Mg diffusion in bulk fcc Rh
functional: RPBE
remark: the same calculation in r2SCAN missed its lab check
total activation energy for diffusion: 3.31 eV